Calculated properties

Zn2Sn2As3N (C2), (001) surface by r²SCAN → E_vac − E_VBM 5.02 eV
yttrium pentaphosphate (YP5O14) (#62), (001)-oriented surface by r²SCAN → E_vac − E_VBM 7.44 eV
fluorite-type radium fluoride(111) by r²SCAN → E_vac − E_VBM 7.35 eV
Al2TeS2(110) (#109) by r²SCAN → E_vac − E_VBM 5.63 eV
AgZnGaSe3(010) (#8) by r²SCAN+rVV10 → E_vac − E_VBM 5.85 eV
arsenopyrite-type FeAsTe(100), ISPIN = 1 by r²SCAN+rVV10 → E_vac − E_VBM 5.01 eV
Ba3BP3O12(001) (#73) by r²SCAN → E_vac − E_VBM 6.75 eV
Ba3SbBO3(11-28) (#194) by r²SCAN+rVV10 → E_vac − E_VBM 2.85 eV